Calculated properties

surface obtained by adding 7.2 N atoms per nm² to bare Mo(110), recoil ejection of MoN from the surface, kick along the outward normal to the group MoN as a whole with ligands that it shared with its neighbours, which has 10 Mo-Mo, 1 Mo-N and 2 N-Mo bonds to the surface and whose Mo lies 1.01 Å below the highest atom, 0.84 nm² cell at 0 K by r²SCAN molecular dynamics (remark: this method missed its lab check on differences between elements' cohesive energies; it probably has to squeeze past another atom; the threshold for a recoil of one of its atoms alone could be quite different) → threshold recoil energy (at which the Mo leaves as Mo) 16.0 eV
F_i near the a-SiO2/a-InGaZnO4 interface, 1.7 Å into the amorphous InGaZnO4 from interface 2, bonded to 1 Ga + 1 Zn at charge +1, bonded to 1 In + 1 Zn at charge -1 by r2SCAN (remark: one site in one model; one charge is only metastable; the glass itself may hold the carrier; includes a wider rearrangement of the stack; involves a charge at which the stack's own anions bond to each other; the defect moves or rebonds away from this site; its depth differs with its charge; the same calculation in HSE06 missed its lab check) → (+1/-1) charge transition level above the a-InGaZnO4 VBM -0.04 eV
a single Au adatom on Rh(111) under 3% of biaxial compression by transition-state theory on PBEsol (remark: not checked against measurements) → Γ_hop per path in the easiest direction at 25 °C 9.8e+09 s⁻¹, Γ_hop per path in the easiest direction at 100 °C 2.5e+10 s⁻¹
carbon (Fd-3m), nearest-neighbor Mg_C–N_C pair, charge +1, spin 1, about C3v symmetry, nucleus: C with 4 C at 1.49 to 1.56 Å, 1.49 Å from the atom with the most spin, mean of 6 alike by PBEsol on HSE06 geometries → ¹³C Fermi contact term a -4.77 MHz, anisotropic ¹³C HFC A_aniso (A∥ = A_iso + 2A_aniso) 1.39 MHz, Voronoi atomic spin population ρ 0.017 electrons
aqueous cleavage of the Si-O bond of SiF-O at a corner of the prism Si6O9, on the edge between its two triangles, whose other corners bear H (a cluster model of SiO2) by water (helped by H3PO4), 3 further explicit waters, etchant at 1 mol/L, associative path by r²SCAN-D4/SMD//B3LYP-D4 (remark: this method missed its lab check) → ΔG of the product complex vs. separated reactants (25 °C) 8.6 kJ/mol
reaction Ir(CH2CHCHCH2)(Cp)* → Ir(CH2CHCHCH2)* + (Cp)* on Ir(211) precovered with 7.7 NH per nm², 1.82 nm² cell by r²SCAN+rVV10//rev-vdW-DF2 (remark: the same calculation in rev-vdW-DF2 missed its lab check on clean surfaces' barriers; the clean surface was searched harder than the layer; the clean surface's value is doubtful) → ΔETS relative to the clean surface (gas-phase reference for both) 3.58 eV
initially bare hexagonal La2O3(0001), after adsorbing 11.6 HBr per nm², removal of one surface atom as H2O(g), 1.20 nm² cell by r²SCAN+rVV10 (remark: not checked against measurements; a rebuilt layer, which a real surface needn't reach; an upper bound) → ΔE_removal at the most favorable site found, with any ligands drawn from the surface 1.37 eV
an extra Ni atom in amorphous SiOₓ with x = 1.75, charge +3, Fermi level at mid-gap, mean over cells' lowest sites by r2SCAN (remark: not checked against measurements; the glass is a bond-switching model; charge or spin leaves the guest in some cells; an electronic state is unsure) → solution energy relative to bulk Ni 8.78 eV, solution energy relative to a free Ni atom 4.18 eV
hafnia (Pca2_1), nearest-neighbor Mg_Hf–H_i pair, charge 0, spin 1/2, about C1 symmetry, nucleus: Mg with 7 O at 2.05 to 2.41 Å and 1 H at 2.16 Å, part of the defect, 2.1 Å from the atom with the most spin by PBEsol on HSE06 geometries (remark: this charge is never the stable one; the electron may be partly the host's own) → ²⁵Mg NQCC 7.17 MHz, Voronoi atomic spin population ρ -0.004 electrons
2H-stacked MoTe2 (P63/mmc) in which nitrogen substitutes for 2.08% of the tellurium atoms (impurity density 5.4×10²⁰ cm⁻³), bulk layered crystal, periodic array of neutral dopants, at the undoped r2SCAN+rVV10 lattice, no spin-orbit coupling by LAK on r²SCAN+rVV10 geometries (remark: not checked against measurements; its carriers are neither clearly free nor bound) → CBM energy of the doped crystal relative to the pristine CBM, after alignment at the host cores 0.066 eV, fraction of spectral weight preserved at the conduction band edge 85 %, N-projected weight of the conduction-band edge 0.1 %, spin splitting at the bottom of the conduction band (E_minority − E_majority) 0.032 eV
the gas-phase ion-pair formation e⁻ + AlCl2(NEt2) → AlCl(NEt2)⁺ + Cl⁻ + e⁻ by CCSD(T)//ωB97X-D3(BJ) (remark: not checked against measurements) → thermochemical reaction threshold ΔE(0 K) 8.07 eV
beta-silicon nitride, nearest-neighbor C_Si–Hf_Si pair, net spin 0 μB at charge -2 and 1 μB at charge -3 by DD-r²SCAN (remark: it has rearranged away from the named sites) → (-2/-3) triple acceptor level above the valence band 5.19 eV, (-2/-3) triple acceptor level below the conduction band 1.76 eV